DFT results

Within r²SCAN+rVV10, the (0001) surface of HgBi2 (P-3m1) is found to have a workfunction of 4.0 eV.
Sr2PaP3 (C2/m, No. 12) was studied in r²SCAN, of the electrons alone, at long wavelengths, where its optical anisotropy Δn equals 0.280 and its optical refractive index equals 3.147.
Nd2Ge2O7 (Fd-3m) was studied in r²SCAN, where its crystallographic density Dx equals 6.90 g/cm3 and its formation energy with respect to competing phases equals 75 meV per atom. Measurements on Nd2Ge2O7 (phase not stated) find a density of 6.16 g/cm³.
SnBrF (Pnma, No. 62) was studied in r²SCAN, where its net spin moment equals 0.0 μ_B/atom.
Within r²SCAN+rVV10, Pb2PoTe (P4/mmm, No. 123) (remark: without spin-orbit coupling) is found to have a calculated band gap of 0.6 eV.
Within r²SCAN, an Ag2CdGeS4(230) slab (Pmn21, No. 31) (remark: perhaps lowered by a distortion) is found to have a surface formation energy of 0.3 J m⁻².
The (010) surface of GaO(NO3) (Pca21) was studied in r²SCAN+rVV10, where its surface formation energy equals 0.1 J m⁻².
Within Boltzmann equation in the hybrid HSE06, LaAgRu4O12 (C2/m, No. 12) (temperature: 300) (remark: without scattering by spins) is found to have an average κL at 300 K (HSE06, BTE) of 3.41 W m⁻¹ K⁻¹, a κL along the lowest-κ direction at 300 K (HSE06, BTE) of 1.65 W m⁻¹ K⁻¹ and a κL anisotropy (max/min) at 300 K from the HSE06 phonon BTE of 2.71.